First-principles data

| compound | space group | theory | result |
|---|---|---|---|
| BaHf₃N₄ | #194 | DFT-HSE06 | calculated bandgap 0.00 eV |
| Na₂ZrSeS₂ | #12 | DFT-r2SCAN | ⟨V_Bader⟩(Na) 9.2 Å3; ⟨V_Bader⟩(Zr) 12.9 Å3; ⟨V_Bader⟩(Se) 36.4 Å3; ⟨V_Bader⟩(S) 32.5 Å3 |
| YPd₃Zn₂ | #191 | DFT-r2SCAN | interband imaginary permittivity ε″ at 0.5 eV 84; interband imaginary permittivity ε″ at 0.75 eV 35; interband imaginary permittivity ε″ at 1 eV 34; interband imaginary permittivity ε″ at 1.25 eV 26; interband imaginary permittivity ε″ at 1.5 eV 21; interband imaginary permittivity ε″ at 2 eV 17 |
| BaSnPoO₆ | #149 | DFT-HSE06 | calculated minimum direct band gap 3.16 eV; calculated fundamental gap including spin–orbit effects 3.14 eV; calculated smallest same-k valence-to-conduction gap with SOC 3.18 eV |